Simulation summary

crystal; space group; system; theory; remark; energy relative to the P3m1 structure [meV/atom]
CuPt-ordered InGaAs2; R3m; -; WC; -; -10.86
Zn2SSe; P-4m2; -; PET-MAD-S 1.6 (machine-learned potential); -; -4.12
zinc-blende SiGe; F-43m; -; WC; doubtful: it includes the strain energy of another functional's geometry; -0.84
NbZrN2; I41/amd; -; PET-MAD-S 1.6 (machine-learned potential); -; -287.3
wurtzite ZnS; P63mc; -; PET-OMat-S (machine-learned potential); -; 1.96
4H-carborundum; -; started as P63mc; MEAM (force field); -; 2.19
AlInN2; I-42d; -; LDA; doubtful: it includes the strain energy of another functional's geometry; -97.54
Zn2MgO3; P63mc; -; LDA; doubtful: it includes the strain energy of another functional's geometry; -0.10